r2SCAN+SOC run on cubic Zr₂C(001) surface, 4.7 Å slab finished: E_vac − E_VBM = 3.52 eV
DFT-HSE06 run on CaAu₂In₂(100) surface (I4/mmm), 8.6 Å slab finished: DOS near EF (about ±0.2 eV) = 0.499 states/eV per atom
DFT-r2SCAN run on Y₂SnS (I4₁/amd) finished: elastic stiffness constant C33 = 172.3 GPa, elastic stiffness constant C44 = 27.85 GPa, νH = 0.245, polycrystalline longitudinal sound velocity = 4.896 km s⁻¹, polycrystalline transverse sound velocity = 2.844 km s⁻¹, Debye temperature from elastic wave velocities = 317.2 K
DFT-HSE06 run on Sr₂ZrSnO₆(010) surface (P2₁/c), 8.7 Å slab finished: γ_surf = 1.29 J/m2
OFR2 run on ZrSn₃Se₈ (P2/m) finished: computed energy band gap = 0.26 eV
SCAN0 run on SiO₂ (I4̄2d), substitutional Pt impurity at the Si site (Pt_Si), site fraction 1/16 finished: computed highest occupied to lowest unoccupied eigenvalue gap = 3.470 eV, cell spin magnetic moment = 2 μB, highest spin magnetic moment among all atomic sites = 1.077 μB
DFT (LDA) run on Al₂NP(010) surface (Cm), 8.7 Å slab finished: computed energy band gap = 1.20 eV
DFT-PBEsol run on Mg₆CuGaO₈ (P4/mmm), neutral Cu-on-Mg antisite (Cu_Mg) (site 1 of 3), 32-atom supercell finished: DOS near EF (about ±0.4 eV) = 0.186 states/eV per atom
DFT-r2SCAN run on CdZn4S2Se3 (Imm2), (100) surface, 7.9 Å film finished: electron affinity = 3.71 eV
DFT-r2SCAN run on NbV₂Mo(110) surface (P4/mmm), 8.7 Å slab finished: DOS near EF (about ±0.2 eV) = 1.124 states/eV per atom
PBEsol+DMFT run on NbC (P6̄m2) finished: maximum long-time d-shell magnetic moment in the paramagnetic phase = 0.122 μB, max. instantaneous d moment = 1.660 μB, quasiparticle mass enhancement factor m*/mb = 1.083
DFT-r2SCAN run on La₈RhGe₅ (I4̄), neutral N interstitial (Nᵢ), 28-atom simulation cell, with respect to the elemental phases finished: defect formation enthalpy ΔHf = -1.80 eV